Computed values

DD-PBE0 on HSE06 geometries run on rutile germanium dioxide (P4_2/mnm), N atom occupying an O lattice site next to a Si atom occupying a Ge lattice site, q = 0, S = 1/2, approximately C_2v symmetry finished: net spin on all the Ge atoms = -0.01 electrons, net spin on all the N atoms = 0.89 electrons, net spin on all the O atoms = 0.13 electrons, net spin on all the Si atoms = -0.01 electrons
r2SCAN on HSE06 geometries run on zinc-blende Si0.5Ge0.5 (F-43m), Mn atom occupying a Si lattice site, chemically ordered alloy, defect charge 0, spin state S = 3/2, approximate point group C3v (remark: may be spin-contaminated; sensitive to the k-mesh) finished: net spin on all the Ge atoms = -0.80 electrons, net spin on all the Mn atoms = 4.07 electrons, net spin on all the Si atoms = -0.27 electrons